Calculated properties

Formula  Space group  System  Method  Remark  Result
WC-type MoN  P-6m2  dilute Cu solute  r2SCAN  it replaces Mo  heat of solution at saturation 0.56 eV; change of volume -1.1 Å³ per solute atom
olivine-type Ca₂GeS₄  -  (0 1 0)-oriented surface, terminated by half a layer of Ca over S  r²SCAN+rVV10  -  outer atoms move out from slab middle (Ca) -0.57 Å
pyrochlore La2Hf2O7  Fd-3m  O vacancy, site 48f at 0.42 0.12 0.12, in the growth that favours it most  r²SCAN with HSE06 band edges  further charges may be stable  formation energy with Fermi level in mid gap -1.19 eV
Ba₂Se₄Si  P2₁/m  nitrogen-on-selenium substitution, 4f site at (0.01, 0.51, 0.28)  HSE06  further charges may be stable  transition level above valence band (0/-1) 0.76 eV; transition level below conduction band (0/-1) 2.49 eV
BiSb₃Se₆  P2₁/m  tin-on-antimony substitution, on the 2e position, fractional coordinates 0.94, 0.25, 0.17  HSE06  -  transition level above valence band (0/-1) 0.00 eV; transition level below conduction band (0/-1) 0.83 eV
orthorhombic P₂Si  Pbam  vacant silicon site, site multiplicity 4, Wyckoff letter h, frac. coords 0.19 0.77 0.5  HSE06  -  transition level above valence band (-1/-2) 1.83 eV; transition level below conduction band (-1/-2) 0.05 eV
intermetallic Sc₂CuAu  Fm-3m  (1 0 0)-oriented surface, terminated by CuAu over 2 Sc  r2SCAN  -  work function 4.4 eV
intermetallic BaCaCuGa  R3m  -  r²SCAN+rVV10  -  exfoliation energy 34.9 meV/Å²; exfoliation energy 144 meV/atom; layer states at Fermi level 0.39 per eV per atom; layer step in vacuum level 0.14 eV; layer thickness between outermost nuclei 3.83 Å
gadolinium phosphide (GdP₅)  P2₁/m  (1 0 -1)-oriented surface, terminated by 2 P over GdP₂, from the bulk band edges  HSE06  -  electron affinity 5.3 eV
barium niobium rhodium arsenide (BaNbRhAs₂)  I-4m2  (1 0 1)-oriented surface, terminated by As over Rh and, on the other side, terminated by As over Nb  r2SCAN  -  mean surface energy 1.12 J/m²; mean tensile surface stress averaged over directions 0.5 N/m
magnesium cadmium zinc selenide (MgCd₂ZnSe₄)  I-4  interstitial hydrogen atom, growth conditions giving the lowest defect formation energy  r²SCAN+rVV10 with HSE06 band edges  -  formation energy with Fermi level at valence band top (charge +1) 0.52 eV; formation energy with Fermi level at valence band top (charge -1) 3.82 eV
ordered ZnTe₀.₂Se₀.₈  I-4m2  lithium-on-zinc substitution, on the 4e position, fractional coordinates 0, 0, 0.4  DD-RSH-CAM  -  transition level above valence band (0/-1) 0.09 eV; transition level below conduction band (0/-1) 2.52 eV
iron scandium fluoride (Fe₂ScF₉)  P-3m1  (01-11)-oriented surface, terminated by half a layer of F over Fe₂ScF₆, from the bulk band edges  HSE06  -  ionization potential 12.0 eV
romarchite (OSn)  -  lithium-on-tin substitution, growth conditions giving the lowest defect formation energy  r²SCAN+rVV10 with HSE06 band edges  -  formation energy with Fermi level at valence band top (charge 0) 0.48 eV; formation energy with Fermi level at valence band top (charge -1) 0.59 eV
RbOH·H₂O  Cmc2₁  vacant rubidium site  r²SCAN with HSE06 band edges  further charges may be stable  unpaired electrons (charge 0) 1; unpaired electrons (charge -1) 0.00
(BiₓTb₁₋ₓ)₂S₃ (x = 0.75)  Pnma  random alloy  r²SCAN+rVV10  -  volume 24 Å³ per atom